{"formula": "SiF(CH₃)₃* → Si(CH₃)₃* + F* on Mo(110)", "xc": "r2SCAN+rVV10//rev-vdW-DF2", "remark": "the same calculation in rev-vdW-DF2 missed its lab check", "activation energy (Ea) relative to the adsorbed reactant state [eV]": 0.58, "transition-state level on the energy profile, with the gas-phase reactant as zero [eV]": -0.11}
{"formula": "SiCl₄* → SiCl₃* + Cl* on W(110)", "xc": "rev-vdW-DF2", "remark": "this method missed its lab check; the saddle is mainly another motion than the bond's breaking", "activation energy (Ea) relative to the adsorbed reactant state [eV]": 0.07, "transition-state level on the energy profile, with the gas-phase reactant as zero [eV]": -0.52}
{"formula": "Ru(CH₃C(CH)C(CH₂)CH₃)(CO)₃(ads) → Ru(CO)₃(ads) + CH₃C(CH)C(CH₂)CH₃(ads) on Ru(101̄5)", "xc": "rev-vdW-DF2", "remark": "this method missed its lab check", "activation energy (Ea) relative to the adsorbed reactant state [eV]": 0.45}
{"formula": "cyclo[CH(SiH₂)CHCHCHCH]* ⟶ (Cp)* + SiH₂* on CoSi₂(111) with Si termination", "xc": "rev-vdW-DF2", "remark": "this method missed its lab check", "activation energy (Ea) relative to the adsorbed reactant state [eV]": 0.28}
{"formula": "dissociation of MoOBr* into MoO* and Br* on Si-terminated hexagonal MoSi₂(101̄1)", "xc": "r2SCAN+rVV10//rev-vdW-DF2", "remark": "the same calculation in rev-vdW-DF2 missed its lab check; the surface itself rearranges", "activation energy (Ea) relative to the adsorbed reactant state [eV]": 0.80}
{"formula": "reaction Ni(cyclo[CCHCHCHCH])(NO)* → Ni(NO)* + cyclo[CCHCHCHCH]* on Ni/Si-terminated NiSi(111)", "xc": "r2SCAN+rVV10//rev-vdW-DF2", "remark": "the same calculation in rev-vdW-DF2 missed its lab check", "activation energy (Ea) relative to the adsorbed reactant state [eV]": 1.56}
{"formula": "Ta(NH₃)I₂* decomposition to TaI₂* and NH₃* over the N-terminated (101̄1) facet of epsilon-TaN", "xc": "optB88-vdW//rev-vdW-DF2", "remark": "the same calculation in rev-vdW-DF2 missed its lab check", "activation energy (Ea) relative to the adsorbed reactant state [eV]": 1.17}
{"formula": "CH₃CH(CH₃)NCHCHNC(CH)CH₃(ads) → CH₃C(CH)NCHCHNC(CH₃)CH₃(ads) + H(ads) on NiAl(110) with mixed Al/Ni termination", "xc": "optB88-vdW//rev-vdW-DF2", "remark": "the same calculation in rev-vdW-DF2 missed its lab check", "activation energy (Ea) relative to the adsorbed reactant state [eV]": 0.97}
{"formula": "reaction Ti(N(CH3)2)(Cp)* → Ti(Cp)* + N(CH3)2* on Al-terminated Al3Ti(110)", "xc": "rev-vdW-DF2", "remark": "this method missed its lab check; the program warned about an electronic state", "activation energy (Ea) relative to the adsorbed reactant state [eV]": 0.88}
{"formula": "surface decomposition of SiCl₃* to SiCl₂* + Cl* on the Si termination of Mo₃Si(110)", "xc": "r2SCAN+rVV10//rev-vdW-DF2", "remark": "the same calculation in rev-vdW-DF2 missed its lab check", "activation energy (Ea) relative to the adsorbed reactant state [eV]": 0.42}
{"formula": "CH₃CH₂I* → CH₂CH₂I* + H* on Ni(111)", "xc": "optB88-vdW//rev-vdW-DF2", "remark": "the same calculation in rev-vdW-DF2 missed its lab check; further bonds break past the saddle", "activation energy (Ea) relative to the adsorbed reactant state [eV]": 0.99, "transition-state level on the energy profile, with the gas-phase reactant as zero [eV]": -0.12}
{"formula": "elementary step CH₃C(CH)(CH₂)NH₂* → CH₃C(C)(CH₂)NH₂* + H* on β-Mo₂N(001) (Mo/N termination)", "xc": "optB88-vdW//rev-vdW-DF2", "remark": "the same calculation in rev-vdW-DF2 missed its lab check", "activation energy (Ea) relative to the adsorbed reactant state [eV]": 0.38}
{"formula": "CH₂CH(ads) → CH₂C(ads) + H(ads) on RhAl(110) with mixed Al/Rh termination", "xc": "RPBE//rev-vdW-DF2", "activation energy (Ea) relative to the adsorbed reactant state [eV]": 0.63}
{"formula": "Al(C₂H₅)₂Cl(a) → Al(C₂H₅)Cl(a) + C₂H₅(a), θ-CuAl₂(001), Al termination", "xc": "optB88-vdW//rev-vdW-DF2", "remark": "the same calculation in rev-vdW-DF2 missed its lab check", "activation energy (Ea) relative to the adsorbed reactant state [eV]": 0.40, "transition-state level on the energy profile, with the gas-phase reactant as zero [eV]": -1.18}
{"formula": "CCN(ads) → CN(ads) + C(ads) on Al-terminated Al₃Ta(110)", "xc": "rev-vdW-DF2", "remark": "this method missed its lab check; the saddle has no imaginary mode on a rigid slab; the barrier may be too low, as DFT didn't follow the whole path", "activation energy (Ea) relative to the adsorbed reactant state [eV]": 2.04}
{"formula": "CH₂C(CH)N* → CH₂CN* + CH* on Si-terminated TaSi₂(101̄2)", "xc": "RPBE//rev-vdW-DF2", "activation energy (Ea) relative to the adsorbed reactant state [eV]": 0.75}
{"formula": "reaction Al(CH3CH(CH2)CH3)* → Al* + CH3CH(CH2)CH3* on Al-terminated γ-TiAl(110)", "xc": "optB88-vdW//rev-vdW-DF2", "remark": "the same calculation in rev-vdW-DF2 missed its lab check", "activation energy (Ea) relative to the adsorbed reactant state [eV]": 1.24}
{"formula": "scission of surface-bound CCC into surface-bound C2 and a carbon adatom on the Co/Si termination of CoSi(100)", "xc": "rev-vdW-DF2", "remark": "this method missed its lab check", "activation energy (Ea) relative to the adsorbed reactant state [eV]": 1.27}
{"formula": "surface decomposition of SiF₂N(CH₃)₂* to SiFN(CH₃)₂* + F* on the Si termination of NiSi₂(111)", "xc": "rev-vdW-DF2", "remark": "this method missed its lab check", "activation energy (Ea) relative to the adsorbed reactant state [eV]": 0.73}
{"formula": "the reaction Rh(EtCp)(chd)* → Rh(chd)* + (EtCp)* on Rh(211)", "case": "chd: 1,3-cyclohexadiene", "xc": "r2SCAN+rVV10//rev-vdW-DF2", "remark": "the same calculation in rev-vdW-DF2 missed its lab check; DFT didn't follow the whole path; the saddle is mainly another motion than the bond's breaking; the slab's lower magnetic state isn't used", "activation energy (Ea) relative to the adsorbed reactant state [eV]": 0.18, "transition-state level on the energy profile, with the gas-phase reactant as zero [eV]": -4.06}
{"formula": "scission of SiH₃F* into SiH₂F* and H* on the (100) face of the δ phase of Ni₂Si terminated by Ni (axes b < a < c)", "xc": "optB88-vdW//rev-vdW-DF2", "remark": "the same calculation in rev-vdW-DF2 missed its lab check; it probably has a faster way to split", "activation energy (Ea) relative to the adsorbed reactant state [eV]": 0.22, "transition-state level on the energy profile, with the gas-phase reactant as zero [eV]": -1.42}
{"formula": "surface step SiH₃OH(ads) → SiH₂OH(ads) + H(ads) on CsCl-structured RuSi(110) with mixed Ru/Si termination", "xc": "r2SCAN+rVV10//rev-vdW-DF2", "remark": "the same calculation in rev-vdW-DF2 missed its lab check; it probably has a faster way to split", "activation energy (Ea) relative to the adsorbed reactant state [eV]": 0.44, "transition-state level on the energy profile, with the gas-phase reactant as zero [eV]": -1.56}
{"formula": "reaction Ti(N(CH3)2)Cl2* → Ti(N(CH3)2)Cl* + Cl* on N/Ti-terminated TiN(100)", "xc": "rev-vdW-DF2", "remark": "this method missed its lab check", "activation energy (Ea) relative to the adsorbed reactant state [eV]": 1.02}
{"formula": "Al(C₂H₅)₂F(ads) → Al(C₂H₅)₂(ads) + F(ads) on CoAl(110) with mixed Al/Co termination", "xc": "r2SCAN+rVV10//rev-vdW-DF2", "remark": "the same calculation in rev-vdW-DF2 missed its lab check; the slab's lower magnetic state isn't used; further bonds break past the saddle", "activation energy (Ea) relative to the adsorbed reactant state [eV]": 0.60, "transition-state level on the energy profile, with the gas-phase reactant as zero [eV]": -1.50}
{"formula": "the reaction CH2C(O)CHCCH* → CH2C(O)CHCC* + H* on Sc/Si-terminated ScSi(010) (axes c < a < b)", "xc": "optB88-vdW//rev-vdW-DF2", "remark": "the same calculation in rev-vdW-DF2 missed its lab check", "activation energy (Ea) relative to the adsorbed reactant state [eV]": 1.01}
{"formula": "the reaction NH3* → NH2* + H* on Si-terminated C54-TiSi2(111)", "xc": "RPBE//rev-vdW-DF2", "activation energy (Ea) relative to the adsorbed reactant state [eV]": 1.02, "transition-state level on the energy profile, with the gas-phase reactant as zero [eV]": 0.79}
{"formula": "reaction AlH2(acac)* → AlH2* + acac* on Al-terminated RuAl(100)", "case": "acac: acetylacetonate", "xc": "optB88-vdW//rev-vdW-DF2", "remark": "the same calculation in rev-vdW-DF2 missed its lab check; an earlier saddle may be higher", "activation energy (Ea) relative to the adsorbed reactant state [eV]": 1.51, "transition-state level on the energy profile, with the gas-phase reactant as zero [eV]": -1.49}
{"formula": "CH₃NCH₂(ads) → CH₃NCH(ads) + H(ads) on Ti₅Si₃(0001) with mixed Si/Ti termination", "xc": "rev-vdW-DF2", "remark": "this method missed its lab check; the program warned about an electronic state", "activation energy (Ea) relative to the adsorbed reactant state [eV]": 0.39, "transition-state level on the energy profile, with the gas-phase reactant as zero [eV]": -2.48}
{"formula": "cyclo[CH(O)CH₂CH₂CHCHCH₂CH₂CH]* + * → cyclo[C(O)CH₂CH₂CHCHCH₂CH₂CH]* + H* over Cu(111)", "xc": "r2SCAN+rVV10//rev-vdW-DF2", "remark": "the same calculation in rev-vdW-DF2 missed its lab check", "activation energy (Ea) relative to the adsorbed reactant state [eV]": 0.58}